Calculated properties

PBE0-D3(BJ)//ωB97X-D3(BJ) predicts that the encounter complex in the gas-phase protolytic reaction of MoOCl₃F with HF yielding MoOCl₂F₂ and HCl (singlet state) (remark: not checked against measurements) has a 298 K enthalpy referenced to the isolated reactants of -23.1 kJ mol⁻¹.
LAK on r²SCAN geometries predicts that heavily doped GaP (F-43m) with 3.12% substitution of Ga by Mg ([Mg] = 7.7×10²⁰ cm⁻³) (periodically repeated neutral dopants, lattice constants fixed at the undoped r2SCAN values, no SOC) (remark: the same calculation in HSE06 missed its lab check) has a calculated change in Eg with doping (host-like valence edge to host-like conduction edge) of -0.010 eV.
PW6B95-D3(BJ)//ωB97X-D3(BJ) predicts that the gas-phase protolysis In(NH2)2Cl + NH3 → In(NH2)3 + HCl has a ΔH of reaction at 298 K of 116.6 kJ mol⁻¹.
DFT-r2SCAN gives a Ga atom (bonded to 4 O; 3.59 Å from the defect) at interstitial H (charge -1; as H on metal; nearest metals Ga at 1.7 Å, Ga at 1.8 Å, Ga at 2.6 Å, Ga at 2.9 Å and Ga at 3.2 Å) in am-Ga₂O₃ (remark: such values missed their lab check; a learned potential made the glass; usually not the lowest form at this charge) a ⁷¹Ga NMR quadrupolar coupling parameter C_Q of -19.8 MHz and an electric-field-gradient (EFG) asymmetry η of 0.82.